Simulation summary

Q: What does r2SCAN+rVV10 with HSE06 band edges give for a film of cubic GaN (110) on CaF₂ (110)?
A: The valence offset (film less substrate) is 3.77 eV and the conduction offset (film less substrate) is -2.72 eV.

Task: estimate the r2SCAN+rVV10 with HSE06 band edges result for a film of Cu₂ZnSiS₄ (010) on AgCu₂PS₄ (010).
Answer: valence offset (film less substrate) -0.0777 eV and conduction offset (film less substrate) 0.128 eV

Task: estimate the r²SCAN result for a-SiO₂/(Cs,Zr)O_x/a-HfO₂ (Cs:Zr = 50:50 in the interlayer) (remark: a learned potential made the glass).
Answer: threshold shift -1.26 V, added thickness 3.27 Å and energy per cation from its crystalline oxide -0.776 eV

Task: estimate the r2SCAN+rVV10 result for ZrRh₃ (100)/InAs (100).
Answer: shortest distance across 2.38 Å and interface dipole 0.799 eV

Task: estimate the r2SCAN+rVV10 with HSE06 band edges result for Lu (0001)/CaMg₂Sb₂ (0001) (remark: this method failed a lab check: a barrier's change between two metals on one substrate).
Answer: electron barrier -0.0160 eV and hole barrier 1.19 eV

Q: What does r2SCAN+rVV10 give for AlP (100)/Bi₂O₃ (101̄)?
A: The work of separation is 1.77 J/m², the shortest distance across is 1.70 Å and the interface dipole is 1.27 eV.

Q: What does HSE06 with spin–orbit coupling give for the CdS/InAs₀.₆₂₅P₀.₃₇₅ heterojunction on a (110) Zn₀.₁₂₅Mg₀.₈₇₅Se substrate?
A: The hole barrier from the first layer into the second is -1.36 eV, the computed first layer's gap is 2.07 eV and the computed second layer's gap is 0.725 eV.

Q: What does r2SCAN+rVV10 with HSE06 band edges give for Fm-3m PbS(100) on I-42d MgSiAs2(110), fit 3?
A: The valence offset (film less substrate) is 0.546 eV and the conduction offset (film less substrate) is -0.768 eV.

Task: estimate the r2SCAN+rVV10 result for tetragonal YSi₂ (101)/Tl₂BeF₄ (001) (remark: this method failed a lab check: work of separation).
Answer: work of separation 1.17 J/m²

Q: What does r²SCAN give for Ta₂Si (I4/mcm, no. 140)?
A: The bulk modulus is 229 GPa.

Q: What does HSE06 with spin–orbit coupling give for the Hg₀.₁₂₅Zn₀.₈₁₂₅Mg₀.₀₆₂₅Te/Al₀.₅Ga₀.₅Sb heterojunction on a (110) GaSb substrate (remark: this method failed a lab check: barrier for electrons)?
A: The electron barrier from the first layer into the second is 0.0220 eV.

Q: What does r2SCAN+rVV10 with HSE06 band edges give for Pd (100)/ScAlCO (011̄2) (remark: this method failed a lab check: a barrier's change between two metals on one substrate)?
A: The electron barrier is 1.04 eV and the hole barrier is 0.126 eV.

Q: What does r2SCAN+rVV10 with HSE06 band edges give for a film of cubic C (100) on polar orthorhombic ZrO₂ (100)?
A: The valence offset (film less substrate) is 3.37 eV and the conduction offset (film less substrate) is 3.18 eV.

Task: estimate the r2SCAN+rVV10 result for Fm-3m Ag(100) on Ia-3d Y3Al5O12(100), fit 3 (remark: this method failed a lab check: work of separation).
Answer: work of separation 0.882 J/m²

Task: estimate the r2SCAN+rVV10 result for tetragonal BaTiO₃ (100)/PdS (001).
Answer: work of separation 1.03 J/m², shortest distance across 2.06 Å and interface dipole -0.928 eV

Task: estimate the r2SCAN+rVV10 result for Al (110)/Cu₃AsS₄ (010) (remark: this method failed a lab check: work of separation).
Answer: work of separation 1.62 J/m²

Q: What does r2SCAN+rVV10 give for hexagonal C (0001)/CaGeN₂ (100), lattice match 2?
A: The shortest distance across is 2.81 Å and the interface dipole is -0.850 eV.

Task: estimate the r2SCAN+rVV10 result for Pd(001) on SnO2(110) (rutile structure) (remark: this method failed a lab check: a work of adhesion's change between two substrates).
Answer: work of separation 1.71 J/m², work of adhesion (at most twice the metal's surface energy) 1.71 J/m² and contact angle 101 degrees

Task: estimate the r2SCAN with HSE06 band edges result for VN on Si(001) (remark: this method failed a lab check: a barrier's change between two nitrides or other such compounds on Si or Ge).
Answer: electron barrier 0.718 eV and hole barrier 0.401 eV

Task: estimate the r2SCAN+rVV10 with HSE06 band edges result for a film of cubic CdSe (100) on BaSnO₃ (100), lattice match 3.
Answer: valence offset (film less substrate) 1.72 eV and conduction offset (film less substrate) 0.526 eV

Q: What does r2SCAN+rVV10 with HSE06 band edges give for a film of BaS (100) on BaZrO₃ (100)?
A: The valence offset (film less substrate) is 1.53 eV and the conduction offset (film less substrate) is -0.0885 eV.

Task: estimate the r2SCAN+rVV10 result for Ti(0001) on Hf-ended SrHfO3(010) (orthorhombic perovskite structure) (remark: this method failed a lab check: a work of adhesion's change between two substrates).
Answer: work of separation 2.30 J/m², work of adhesion (at most twice the metal's surface energy) 2.30 J/m² and contact angle 92.5 degrees

Task: estimate the r2SCAN+rVV10 result for I4/mmm WSi2(110) on C2/m CoGe(001).
Answer: work of separation 3.77 J/m², shortest distance across 2.13 Å and contact potential 0.138 eV

Task: estimate the r2SCAN+rVV10 result for Sc₅Ge₃ (101̄1)/SnS (100) (remark: this method failed a lab check: work of separation).
Answer: work of separation 1.52 J/m²